DFT results

silica (Pccn), under biaxial strain of +1% in the (100) plane by optB88-vdW -> total energy per atom referenced to zero strain 1.564 meV/atom, ⟨σ_∥⟩ (tension positive) 1.801 GPa
Na4SeSO8 (F222), -1.2% uniaxial strain parallel to [100] by PET-OMat-S (machine-learned potential) -> total energy per atom referenced to zero strain 0.328 meV/atom, σ_uniaxial (tensile > 0) -0.663 GPa
lead scandium niobate (P4/mmm), lattice parameters set to Ca2ScNbO6 values by r2SCAN (remark: doubtful) -> electron band mass 0.46 m₀
ThCr2Si2 (I4/mmm) by PBEsol -> net spin moment 0.00 Bohr magnetons per atom